First-principles data

MnTeS2 [R-3m], -1% biaxial strain in the (0001) plane by DFT-PBEsol => mean density of states in a window of roughly ±0.2 eV centred on EF 0.678 states/eV per atom, average Fermi velocity 4.034 10⁵ m/s, spin polarization ratio near the Fermi energy -38.32 %, maximum local spin moment 2.035 μB, uniaxial magnetocrystalline anisotropy constant Ku (positive for easy axis) -1.087 MJ/m³, atomic orbital magnetic moment (most magnetic element) 0.013 μB